GaAl2As2Sb [P3m1], neutral Al-on-Sb antisite, 24-atom cell, from the pure elements by SevenNet-l3i5 (machine-learned potential) → formation energy 1.64 eV
cristobalite-type BAsO4, neutral As-site vacancy, 30-atom cell, from the pure elements by MACE-MPA-0+D3(BJ) (machine-learned potential) → formation energy 8.14 eV
SiGe7 [R3m], neutral Ge vacancy (site 3 of 3), under +1.6% of biaxial strain in the (111) plane, 32-atom cell, Si-rich by DFT (PBEsol) → formation energy 3.03 eV
BiSbS3, neutral Sb-on-S antisite (next to 1 Bi and 2 Sb) in a sheet, 20-atom cell, from the pure elements by PET-OMat-S (machine-learned potential) → formation energy 1.13 eV
MgS [P63mc], neutral S-site vacancy (site 2 of 4), 48-atom cell, Mg-rich by DFT (PBE) (remark: doubtful: it includes the strain energy of another functional's geometry) → formation energy 1.18 eV
rocksalt BaTe [Fm-3m], neutral Ba-site vacancy, 32-atom cell, Te-rich by AM05 (remark: doubtful: it includes the strain energy of another functional's geometry) → formation energy 2.32 eV
willemite-II Si3N4, neutral H interstitial defect, 28-atom cell, Si-rich by PBEsol+D3(BJ) (remark: doubtful: it includes the strain energy of another functional's geometry) → formation energy 2.59 eV
wurtzite MgO, neutral Cu interstitial defect, 36-atom cell, Mg-rich by DFT (PBE) → formation energy 5.13 eV
cubic double perovskite Sr2AlTaO6, neutral Sr-on-Al antisite, 40-atom cell, from the pure elements by DFT (PBEsol) → formation energy 7.51 eV
ZrTiWSi6 [P2], neutral Zr-site vacancy, 36-atom cell, from the pure elements by DFT (PBEsol) → formation energy 3.91 eV
MgZnSiO4 [Imma], neutral O interstitial, 28-atom cell, from the pure elements by rVV10 (remark: doubtful: it includes the strain energy of another functional's geometry) → formation energy 1.71 eV
rock-salt TiN [Fm-3m], neutral Ti vacancy, 32-atom cell, N-rich by PW91 (remark: doubtful: it includes the strain energy of another functional's geometry) → formation energy -0.35 eV
GeBi2Se2Te2, neutral Te vacancy (6-fold site) in a sheet, 28-atom cell, from the pure elements by DFT (PBE) → formation energy 1.40 eV
W3MoO12 [P4], neutral W vacancy (site 2 of 3), 32-atom cell, from the pure elements by DFT (PBEsol) → formation energy 17.41 eV
Ca3Ag3P2As [P3], neutral P-site vacancy (next to 6 Ag and 3 Ca), 27-atom cell, from the pure elements by PET-MAD-S 1.6 (machine-learned potential) → formation energy 2.27 eV
LiIn [Pm-3m], neutral Li-on-In antisite, 32-atom cell, In-rich by SCAN (remark: doubtful: it includes the strain energy of another functional's geometry) → formation energy 1.05 eV
BaCdAlSi2 [P3m1], neutral Al-site vacancy, 30-atom cell, from the pure elements by AM05 (remark: doubtful: it includes the strain energy of another functional's geometry) → formation energy 0.75 eV
RbAuIBr2 [P-1], neutral Rb interstitial, 30-atom cell, from the pure elements by DFT (r2SCAN) → formation energy -2.28 eV
ZrTi3O8 [Cm], neutral Zr-on-Ti antisite (site 2 of 3), 36-atom cell, from the pure elements by DFT (PBE) (remark: doubtful: it includes the strain energy of another functional's geometry) → formation energy -0.69 eV
orthorhombic tridymite (SiO2) [C2221], neutral O-site vacancy (site 2 of 3), 36-atom cell, O-rich by MACE-MPA-0 (machine-learned potential) → formation energy 5.49 eV
SnGe7 [P3m1], neutral Ge-site vacancy (site 3 of 7), 32-atom cell, Sn-rich by DFT (PBE) (remark: doubtful: it includes the strain energy of another functional's geometry) → formation energy 1.75 eV
Tl3AsSe3 [R3m], neutral As-site vacancy, 28-atom cell, from the pure elements by DFT (r2SCAN) → formation energy 1.84 eV
MoRuN2 [P63/mmc], neutral Ru-site vacancy, 32-atom cell, from the pure elements by DFT (PBEsol) → formation energy -2.38 eV
Hf3TiN4 [Pm-3m], neutral Ti-site vacancy, 32-atom cell, from the pure elements by DFT (r2SCAN) (remark: doubtful) → formation energy 1.55 eV